{"compound": "H-terminated Si(110) (one H per surface Si) after addition of 1.6 HCl per nm²", "system": "recoil ejection of H from the surface, T = 0 K, cell area A = 1.25 nm², E_recoil = 4.086 eV, outward and ⊥ surface, H bound to 1 surface Si, height −1.12 Å relative to the topmost atom, single trajectory", "method": "r2SCAN molecular dynamics", "maximum restoring force F_max on H [eV/Å]": 2.92, "hydrogen height increase Δh at peak force [Å]": 1.42, "trajectory angle to the surface normal upon detachment of the hydrogen [degrees]": 7, "tangential kinetic energy of the hydrogen atom as it breaks free of the surface [eV]": 0.00, "slab KE as H clears the surface [eV]": 0.09, "largest substrate-atom displacement u_max at the instant the emitted H gets clear [Å]": 0.25}